Calculated properties

Crystal; Case; Theory; Remark; Monolayer thickness (top atom of the uncoated surface to top atom of the molecules, excluding H) [Å]
pristine Co(0001); ordered monolayer of the thiol C4H10S (R-SH → RS* + ½ H2, R = butyl), 3.81 molecules/nm², 1 per cell; rev-vdW-DF2; this kind of calculation missed its lab check; 5.1